Computed values

When a Sn(Bi)^{0} center in Au2In2SnBi [R3m] (simulation box of 24 atoms) is calculated with DFT-PBEsol, the density of states within about 0.4 eV of the Fermi energy is 0.393 states/eV per atom. When a Ni(Fe)^{0} center in Hf3Fe2Ni [P4/mmm] (simulation box of 24 atoms) is calculated with hybrid DFT (HSE06), the density of states within about 0.4 eV of the Fermi energy is 0.504 states/eV per atom. We ran r2SCAN+SOC on AgCu2Ga2 [P4/mbm] and found that its density of states within about 0.4 eV of the Fermi energy is 0.192 states/eV per atom. We ran DFT (r2SCAN) on a Pd(Ag) center (site 6 of 6) in Ag2Cu [P3m1] (sublattice concentration 1/24) and found that its density of states within about 0.4 eV of the Fermi energy is 0.266 states/eV per atom. We ran DFT-PBEsol on a Hf(Ag)^{0} center in Hf5AgSn3 [P63/mcm] (simulation box of 36 atoms) and found that its density of states within about 0.4 eV of the Fermi energy is 0.714 states/eV per atom. We ran hybrid DFT (HSE06) on Zr substituting for Sr in Sr2HfAlO6 [Fm-3m] (1 in 8) and found that its density of states within about 0.4 eV of the Fermi energy is 0.331 states/eV per atom. We ran DFT (r2SCAN) on NbMoWPt2Si6 [Cm] and found that its density of states within about 0.4 eV of the Fermi energy is 0.434 states/eV per atom, its VRH shear modulus G is 73.48 GPa, its E_Hill is 195.9 GPa, its enthalpy of mixing ΔH_mix from the Cm end members NbMo2Pt2Si6 and NbW2Pt2Si6 is -0.079 meV atom⁻¹, its Poisson's ratio (Voigt–Reuss–Hill average) is 0.333 and its v_L (polycrystal) is 5.495 km/s. We ran hybrid DFT (HSE06) on a Ti(Sn) center in δ-AuSn [P63/mmc] (x_Ti = 25%) and found that its density of states within about 0.4 eV of the Fermi energy is 0.370 states/eV per atom. We ran DFT-PBEsol on B2 rhodium aluminide [Pm-3m] and found that its density of states within about 0.4 eV of the Fermi energy is 0.349 states/eV per atom. When Ba substituting for La (next to 12 Ge) in La2IrGe3 [P6/mmm] (1 in 8) is calculated with DFT-PBEsol, the density of states within about 0.4 eV of the Fermi energy is 0.473 states/eV per atom. When a Sn(Rh)^{0} center in Rh3Sn [P63/mmc] (simulation box of 24 atoms) is calculated with SOGGA, the density of states within about 0.4 eV of the Fermi energy is 0.831 states/eV per atom. We ran DFT-PBEsol on a N(i)^{0} center in ZnGa3Al12 [P4/mmm] (simulation box of 32 atoms) and found that its density of states within about 0.4 eV of the Fermi energy is 0.378 states/eV per atom. We ran BEEF-vdW on RuIrCo2Zn12 [Fmm2] and found that its density of states within about 0.4 eV of the Fermi energy is 0.444 states/eV per atom. We ran rVV10 on FeCoNi5Pt [Immm] and found that its density of states within about 0.4 eV of the Fermi energy is 1.219 states/eV per atom, its electron spin polarization in an energy window around E_F is -65.34 % and its maximum spin magnetic moment on a single atom is 2.851 Bohr magnetons. We ran HSE12s on a Ga(Tl) center in AgCuTl2Cl6 [I4/mmm] (sublattice concentration 1/8) and found that its density of states within about 0.4 eV of the Fermi energy is 0.208 states/eV per atom. We ran DFT-PBEsol on a C(i)^{0} center in Fe3Al4 [C2/m] (simulation box of 42 atoms) and found that its density of states within about 0.4 eV of the Fermi energy is 0.648 states/eV per atom, its electron spin polarization in an energy window around E_F is -32.19 %, its net spin magnetic moment per cell is 26.47 Bohr magnetons and its maximum spin magnetic moment on a single atom is 1.947 Bohr magnetons. We ran hybrid DFT (HSE06) on a Zn(Cu) center (11-fold site) in MgYSc2Cu4 [R-3m] (sublattice concentration 1/16) and found that its density of states within about 0.4 eV of the Fermi energy is 0.520 states/eV per atom. When a Pb(Ta) center in TiTaV2Ge2 [P4mm] (sublattice concentration 1/4) is calculated with DFT-PBEsol, the density of states within about 0.4 eV of the Fermi energy is 0.656 states/eV per atom. When lanthanum polonide (LaPo) [Fm-3m] is calculated with rev-vdW-DF2, the density of states within about 0.4 eV of the Fermi energy is 0.613 states/eV per atom. When a Cd(Ga) center (site 1 of 3) in Mg2CuGa8 [Cmmm] (sublattice concentration 1/24) is calculated with DFT (r2SCAN), the density of states within about 0.4 eV of the Fermi energy is 0.337 states/eV per atom. We ran DFT-PBEsol on HfTi3Al2C2 [P3m1] and found that its density of states within about 0.4 eV of the Fermi energy is 0.389 states/eV per atom. We ran DFT (r2SCAN) on a neutral Zn-on-Ge antisite (site 1 of 2) in Zn3In2Ge3N8 [Cmm2] (32-atom cell) and found that its density of states within about 0.4 eV of the Fermi energy is 0.217 states/eV per atom. When an Ag(Ni) center (next to 4 Ni and 8 Pt) in NiPt [C2/m] (sublattice concentration 1/16) is calculated with DFT (r2SCAN), the density of states within about 0.4 eV of the Fermi energy is 0.987 states/eV per atom, the electron spin polarization in an energy window around E_F is -50.74 %, the net spin magnetic moment per cell is 17.84 Bohr magnetons and the maximum spin magnetic moment on a single atom is 0.998 Bohr magnetons. We ran r2SCAN+SOC on a Cs(Ba) center (next to 6 Ba, 3 Pt and 4 Si) in Ba2PtSi [Amm2] (sublattice concentration 1/16) and found that its density of states within about 0.4 eV of the Fermi energy is 0.551 states/eV per atom. When zirconium ruthenium phosphide (ZrRuP) [P31m] is calculated with DFT-PBEsol, the density of states within about 0.4 eV of the Fermi energy is 0.518 states/eV per atom. We ran N12 on Sc8Co3Au3Cu2 [I4/mmm] and found that its density of states within about 0.4 eV of the Fermi energy is 0.765 states/eV per atom. When an Al(Sn) center in SnSi7 [P21/m] (x_Al = 12.5%) is calculated with SOGGA11, the density of states within about 0.4 eV of the Fermi energy is 0.147 states/eV per atom. When Ta2NbWIr [Fmm2] is calculated with hybrid DFT (HSE06), the density of states within about 0.4 eV of the Fermi energy is 0.454 states/eV per atom and the enthalpy of mixing ΔH_mix from the I4/mmm end members Ta2W2Ir and Ta2Nb2Ir is -34.72 meV atom⁻¹. When Au substituting for Ir in Y5Ir3 [P63/mcm] (1 in 12) is calculated with DFT-PBEsol, the density of states within about 0.4 eV of the Fermi energy is 0.732 states/eV per atom. When a Ga(Co) center (12-fold site) in Co4Al5Si [P-1] (sublattice concentration 1/12) is calculated with hybrid DFT (HSE06), the density of states within about 0.4 eV of the Fermi energy is 0.340 states/eV per atom. When a Mo(Ir)^{0} center (next to 12 Ir) in MoIr7 [Fm-3m] (simulation box of 32 atoms) is calculated with optB88-vdW, the density of states within about 0.4 eV of the Fermi energy is 0.840 states/eV per atom. We ran hybrid DFT (HSE06) on LaAg2Zn [R-3m] and found that its density of states within about 0.4 eV of the Fermi energy is 0.552 states/eV per atom.